When the (11-20) surface plane of IrAl3 in P63/mmc is calculated with r²SCAN, the adsorption energy of whole CO in r2SCAN is -1.36 eV.

When the (10-14) surface plane of HfTiN2 in R-3m is calculated with r²SCAN, the adsorption energy of whole CO in r2SCAN is -0.97 eV.